Computed values

Calculations on a near-interface Si-O bond (regular, non-defective) in the SiO2/Ge(001) stack (1.8 Å into the amorphous SiO2 from interface 1, total charge 0, reaction: Si-O + H2 → Si-H + H-O) with HISS + transition-state theory with a kT/h prefactor (remark: one path at one site in one model; may include a change elsewhere in the stack; not checked against measurements) yield a common logarithm of the forward rate coefficient in s⁻¹, with zero-point correction, at 125 °C of -19.9, a common logarithm of the forward rate coefficient in s⁻¹, with zero-point correction, at 400 °C of -6.3, a log10 of the ZPE-corrected reverse rate constant in s⁻¹ at 125 °C of -3.4 and a log10 of the ZPE-corrected reverse rate constant in s⁻¹ at 400 °C of 3.5. With HSE06-D3(BJ)//r2SCAN+rVV10, we obtain for the etch step (*Si)3SiBr + HCl(g) → (*Si)2SiBrCl + *SiH (HCl breaking the Si-Si back bond) on Si(111):H (1 H per top Si) (in-plane cell area of 1.15 nm²) (remark: not checked against measurements) an E_ads = E(surface + reactant) − E(surface) − E(reactant) of -0.22 eV and a reaction energy from separated reactants to product at the most favorable site found of 0.39 eV.